DFT results

Calculations on the Sr₆Mg₂₃(3 3 1) surface (#225) with r²SCAN yield a γ_surf of 0.72 J/m².